Computed values

| compound | symmetry | theory | volume per atom [Å3/atom] |
|---|---|---|---|
| HgBeS2 | Cm | BEEF-vdW | 20.0 |
| Sn3Si5 | R3m | BLYP | 27.6 |
| CdAl2 | Fm-3m | HSE06 | 21.3 |
| FePtNi | I4mm | r²SCAN | 12.8 |